DFT results

the reaction CCHCO* → CHC* + CO* on Ru(10-15) was studied in rev-vdW-DF2, where its C···C distance in the TS, breaking bond equals 1.77 Å, its TS imaginary mode frequency with a frozen slab (absolute value) equals 375 1/cm, its net Bader charge of the adsorbate at the transition state equals -0.96 e and its ZPE difference between transition state and initial state equals -0.06 eV. Within rev-vdW-DF2, dissociation of adsorbed C₂H₄ into 2 adsorbed CH₂ on the Si-terminated CoSi₂(111) surface (remark: the barrier may be too low, as DFT didn't follow the whole path) is found to have a C···C distance in the TS, breaking bond of 2.18 Å, a TS imaginary mode frequency with a frozen slab (absolute value) of 268 1/cm, a net Bader charge of the adsorbate at the transition state of -1.41 e and a ZPE difference between transition state and initial state of -0.06 eV.